L10 AuAg (P4/mmm), +0.5% biaxial strain in the (100) plane by PBEsol -> density of electronic states g(E) within roughly 0.2 eV on either side of the Fermi level 0.238 states/eV per atom, average Fermi velocity 11.69 10⁵ m/s, strain energy Es 0.576 meV per atom, mean in-plane normal stress in the tension-positive convention 1.131 GPa
hexagonal Co2PI (P-6m2) by SCAN -> density of electronic states g(E) within roughly 0.2 eV on either side of the Fermi level 0.654 states/eV per atom, average Fermi velocity 3.264 10⁵ m/s